Simulation summary

DFT-r2SCAN gives Au5Sn (P-1, #2) an unscreened Drude plasma frequency ħω_p of 7.18 eV, an unscreened plasma energy (minimum over polarisation directions) of 6.45 eV, a plasmonic FOM (−Re ε/Im ε) at 633 nm of 1.4, a solar-weighted absorptance of an optically thick sample of 24 %, a T_lum (film thickness 10 nm) of 32 % and a spectral extent of optical hyperbolicity of 0.00 eV.